Computed values

Task: estimate the r²SCAN result for nickel at the (001) twist boundary (Σ5) of fcc copper (replacing Cu, 1.56 solute atoms per nm²) (remark: the solute's site lies off the boundary plane).
Answer: closest Ni-Cu approach 2.45 angstrom, Ni solute Bader net charge -0.08 e and GB expansion along the plane normal, referenced to the clean GB -0.01 angstrom